DFT results

formula & system & method & largest chlorine–molybdenum–fluorine bond angle [deg] \\
\hline
gaseous MoFCl4 & name: tetrachlorofluoromolybdenum & ωB97X-D3(BJ) & 124 \\
gaseous MoFCl4⁺ & singlet, cation of: tetrachlorofluoromolybdenum & ωB97X-D3(BJ) & 180 \\